Calculated properties

When gaseous Lu(OH)3 is calculated with PBE0-D3(BJ), the Lu-O distance (centre to ligand) is 1.988 Å, the intrinsic atomic orbital charge on the central Lu is 1.42 e and the Bader charge on the central Lu is 2.26 e.